DFT results

## amorphous SiO2 surface at a coverage of 4.1 OH per nm², surface O atom (bonded to Si, and to Nb of the adsorbate; 0.2 Å below the adsorbate-free surface's top heavy atom) beside the adsorbed product of the step O-H* + O-NbF4* → (O)2NbF3* + HF (earlier: NbF5 monomer binds at O-H and loses F as HF), coverage 0.69 × 10¹⁴ cm⁻²
PBEsol ΔSCF on r²SCAN+rVV10 geometries results
remark: its lab check passed, but had no case like this; one small patch, and a learned potential made the glass; the surface is metastable, as it has a lower form; the product may have lower forms
core-level O 1s binding energy (from the vacuum level of the adsorbate-free surface, calibrated to one measured line): 538.09 eV
core-level O 1s binding-energy shift (relative to the substrate's own line): -0.07 eV

## fluorine-terminated m-HfO2(001) with a bridging F density of 7.6 nm⁻², O atom (bonded to Ru, and to Hf of the surface) of intact adsorbed RuO4, coverage 0.95 × 10¹⁴ cm⁻²
PBEsol ΔSCF on r²SCAN+rVV10 geometries results
remark: its lab check passed, but had no case like this; one of several forms of this termination; the surface is metastable, as it has a lower form; less sure, as electrons probably drifted into a level that the hole pulls down
core-level O 1s binding energy (from the vacuum level of the adsorbate-free surface, calibrated to one measured line): 538.31 eV
core-level O 1s binding-energy shift (relative to the substrate's own line): 1.80 eV

## fluorinated ZnO(10-10) (wurtzite) with F at 11.9 per nm², surface O atom (bonded to H and 2 Zn; 1.9 Å below the adsorbate-free surface's top heavy atom) beside reacted hexafluoroacetylacetone (enol) (split into C5HF6O2 (on Zn) and H (on O)), coverage 0.75 × 10¹⁴ cm⁻²
HSE06 ΔSCF on r²SCAN+rVV10 geometries results
remark: its lab check passed, but had no case like this; the surface is metastable, as it has a lower form; other products may be lower
core-level O 1s binding energy (from the vacuum level of the adsorbate-free surface, calibrated to one measured line): 538.88 eV
core-level O 1s binding-energy shift (relative to the substrate's own line): 1.63 eV

## clean Cu(111) surface, O atom (in CO; bonded to C) of the adsorbed product of the step W(CO)6 → W(CO)5* + CO*, coverage 1.14 × 10¹⁴ cm⁻²
r²SCAN ΔSCF on r²SCAN+rVV10 geometries results
remark: its lab check passed, but had no case like this; the product may have lower forms
core-level O 1s binding energy (from the Fermi level, calibrated to one measured line): 531.34 eV

## hydroxylated hexagonal La2O3(0001), with 10.0 OH per nm², surface O atom (bonded to H and 2 La; 0.2 Å above the adsorbate-free surface's top heavy atom) beside reacted F2 (split into 2 × F (on La)), coverage 0.83 per nm²
r²SCAN ΔSCF on r²SCAN+rVV10 geometries results
remark: its lab check passed, but had no case like this; one of several forms of this termination; the surface is metastable, as it has a lower form; other products may be lower; a little less sure, as it converged slowly
core-level O 1s binding energy (from the vacuum level of the adsorbate-free surface, calibrated to one measured line): 534.24 eV

## hydroxyl-covered monoclinic ZrO2(-111) with a bridging OH density of 4.5 × 10¹⁴ cm⁻², surface O atom (bonded to 3 Zr, and to Hf of the adsorbate; 1.0 Å below the adsorbate-free surface's top heavy atom) beside the adsorbed product of the step O-Hf(NMe2)3* + H2O → O-Hf(NMe2)2(OH)* + HNMe2 (earlier: Hf(NMe2)4 binds at O-H and loses NMe2 as HNMe2), coverage 0.75 × 10¹⁴ cm⁻²
r²SCAN ΔSCF on r²SCAN+rVV10 geometries results
remark: its lab check passed, but had no case like this; the product may have lower forms
core-level O 1s binding energy (from the vacuum level of the adsorbate-free surface, calibrated to one measured line): 534.63 eV
core-level O 1s binding-energy shift (relative to the substrate's own line): -0.03 eV
initial-state part of the O 1s shift (relative to the substrate's own line): -0.06 eV
final-state (screening) part of the O 1s shift (relative to the substrate's own line): 0.03 eV

## NH2/H-terminated Si(100)-(2×1) (one of each per dimer, all NH2 on the same side of the dimer row), O atom (bonded to 2 Si of the surface; O-surface Si 1.65 to 1.67 Å) of reacted RuO4 (split into ORu (on Si) and 3 × O (on Si)), coverage 0.85 × 10¹⁴ cm⁻²
PBEsol ΔSCF on r²SCAN+rVV10 geometries results
remark: its lab check passed, but had no case like this; other products may be lower
core-level O 1s binding energy (from the vacuum level of the adsorbate-free surface, calibrated to one measured line): 535.43 eV

## bare alpha-Al2O3 (0001), O atom (in C11H10Co2O5; bonded to C; one of 5 alike) of the adsorbed product of the step CCTBA → CO* + C11H10Co2O5* (CCTBA dissociates at its Co-C bond), coverage 0.73 × 10¹⁴ cm⁻²
HSE06 ΔSCF on r²SCAN+rVV10 geometries results
remark: its lab check passed, but had no case like this; the product may have lower forms; less sure, as electrons probably drifted into a level that the hole pulls down
core-level O 1s binding energy (from the vacuum level of the adsorbate-free surface, calibrated to one measured line): 538.24 eV
core-level O 1s binding-energy shift (relative to the substrate's own line): 3.00 eV